Relaxed structures from a DFT study of CO adsorbed on Al-terminated NiAl(100)

They can include metastable forms and reference structures, such as a clean host or a free molecule. Learned potentials proposed many of the starting structures, and made any amorphous part.

A slab (Al48CNi36O), relaxed in rev-vdW-DF2 with the first 48 atoms held:
86
Lattice="10.3862 0 0 -3.9947 9.5872 0 0 0 25" pbc="T T F"
Al 1.997 0.4 6
Al 5.992 1.198 6
Al -0.399 1.997 6
Al 3.595 2.796 6
Al 7.59 3.595 6
Al 1.198 4.394 6
Al 5.193 5.193 6
Al -1.198 5.992 6
Al 2.796 6.791 6
Al 6.791 7.59 6
Al 0.399 8.389 6
Al 4.394 9.188 6
Ni 0 0 7.44
Ni 3.995 0.799 7.44
Ni 7.989 1.598 7.44
Ni 1.598 2.397 7.44
Ni 5.593 3.196 7.44
Ni -0.799 3.995 7.44
Ni 3.196 4.794 7.44
Ni 7.19 5.593 7.44
Ni 0.799 6.392 7.44
Ni 4.794 7.19 7.44
Ni -1.598 7.989 7.44
Ni 2.397 8.788 7.44
Al 1.997 0.4 8.881
Al 5.992 1.198 8.881
Al -0.399 1.997 8.881
Al 3.595 2.796 8.881
Al 7.59 3.595 8.881
Al 1.198 4.394 8.881
Al 5.193 5.193 8.881
Al -1.198 5.992 8.881
Al 2.796 6.791 8.881
Al 6.791 7.59 8.881
Al 0.399 8.389 8.881
Al 4.394 9.188 8.881
Ni 0 0 10.321
Ni 3.995 0.799 10.321
Ni 7.989 1.598 10.321
Ni 1.598 2.397 10.321
Ni 5.593 3.196 10.321
Ni -0.799 3.995 10.321
Ni 3.196 4.794 10.321
Ni 7.19 5.593 10.321
Ni 0.799 6.392 10.321
Ni 4.794 7.19 10.321
Ni -1.598 7.989 10.321
Ni 2.397 8.788 10.321
Al 2 0.38 11.761
Al 6.014 1.209 11.768
Al -0.396 1.985 11.772
Al 3.614 2.801 11.761
Al 7.593 3.587 11.761
Al 1.211 4.395 11.772
Al 5.159 5.185 11.769
Al -1.19 5.992 11.761
Al 2.767 6.784 11.777
Al 6.785 7.624 11.769
Al 0.399 8.364 11.768
Al 4.389 9.217 11.777
Ni 7.144 5.623 13.117
Ni 4.024 0.78 13.198
Ni 1.649 2.363 13.169
Ni -0.788 3.988 13.192
Ni 4.746 7.222 13.189
Ni 2.367 8.808 13.203
Ni 10.374 0.021 13.303
Ni 5.623 3.176 13.271
Ni 3.172 4.797 13.303
Ni -1.568 7.969 13.272
Ni 8.035 1.638 13.359
Ni 0.779 6.334 13.359
Al 2.041 0.398 14.604
Al 5.986 1.199 14.632
Al -0.317 2.031 14.646
Al 3.614 2.756 14.604
Al 7.617 3.649 14.614
Al 1.199 4.305 14.646
Al -1.238 5.946 14.615
Al 2.794 6.836 14.627
Al 0.397 8.395 14.632
Al 4.352 9.172 14.627
Al 5.115 5.177 14.651
Al 6.776 7.668 14.651
C 6.865 5.81 15.262
O 7.993 5.057 15.854

A slab (Al48CNi36O), relaxed in rev-vdW-DF2 with the first 48 atoms held:
86
Lattice="10.3862 0 0 -3.9947 9.5872 0 0 0 25" pbc="T T F"
Al 1.997 0.4 6
Al 5.992 1.198 6
Al -0.399 1.997 6
Al 3.595 2.796 6
Al 7.59 3.595 6
Al 1.198 4.394 6
Al 5.193 5.193 6
Al -1.198 5.992 6
Al 2.796 6.791 6
Al 6.791 7.59 6
Al 0.399 8.389 6
Al 4.394 9.188 6
Ni 0 0 7.44
Ni 3.995 0.799 7.44
Ni 7.989 1.598 7.44
Ni 1.598 2.397 7.44
Ni 5.593 3.196 7.44
Ni -0.799 3.995 7.44
Ni 3.196 4.794 7.44
Ni 7.19 5.593 7.44
Ni 0.799 6.392 7.44
Ni 4.794 7.19 7.44
Ni -1.598 7.989 7.44
Ni 2.397 8.788 7.44
Al 1.997 0.4 8.881
Al 5.992 1.198 8.881
Al -0.399 1.997 8.881
Al 3.595 2.796 8.881
Al 7.59 3.595 8.881
Al 1.198 4.394 8.881
Al 5.193 5.193 8.881
Al -1.198 5.992 8.881
Al 2.796 6.791 8.881
Al 6.791 7.59 8.881
Al 0.399 8.389 8.881
Al 4.394 9.188 8.881
Ni 0 0 10.321
Ni 3.995 0.799 10.321
Ni 7.989 1.598 10.321
Ni 1.598 2.397 10.321
Ni 5.593 3.196 10.321
Ni -0.799 3.995 10.321
Ni 3.196 4.794 10.321
Ni 7.19 5.593 10.321
Ni 0.799 6.392 10.321
Ni 4.794 7.19 10.321
Ni -1.598 7.989 10.321
Ni 2.397 8.788 10.321
Al 2.007 0.393 11.776
Al 5.995 1.201 11.776
Al -0.4 1.998 11.751
Al 3.592 2.793 11.775
Al 7.581 3.601 11.777
Al 1.199 4.395 11.769
Al 5.194 5.193 11.771
Al -1.2 5.988 11.776
Al 2.796 6.791 11.763
Al 6.793 7.594 11.775
Al 0.399 8.389 11.771
Al 4.393 9.187 11.769
Ni 3.197 4.796 13.24
Ni 0.801 6.393 13.241
Ni 4.792 7.189 13.24
Ni 2.397 8.786 13.241
Ni 0.002 0.022 13.251
Ni 4.012 0.799 13.267
Ni 8.009 1.608 13.257
Ni 1.578 2.387 13.252
Ni 5.574 3.195 13.267
Ni -0.801 3.973 13.258
Ni 7.184 5.61 13.267
Ni -1.591 7.973 13.267
Al 2.014 0.388 14.623
Al 6.016 1.198 14.63
Al -0.398 1.996 14.611
Al 3.57 2.796 14.629
Al 7.57 3.608 14.623
Al 1.207 4.405 14.615
Al 5.182 5.2 14.624
Al -1.189 5.97 14.629
Al 2.796 6.791 14.614
Al 6.782 7.614 14.629
Al 0.411 8.381 14.624
Al 4.388 9.175 14.615
C -0.377 1.977 16.595
O -0.37 1.969 17.748
